formula  space group  theory  E_f [eV atom⁻¹]
MnCoP  #216  DFT (PBE)  -0.41